First-principles data

formula	symmetry	functional	remark	formation enthalpy [eV per atom]
Ti-Nb-Co-Al compound Ti₃NbCoAl₅	P4mm, no. 99	PET-OMat-S (machine-learned potential)	-	-0.42
Mg-Pt-Ga compound MgPtGa	P6̄2m, no. 189	HSE06 hybrid DFT	doubtful: it includes the strain energy of another functional's geometry	-0.81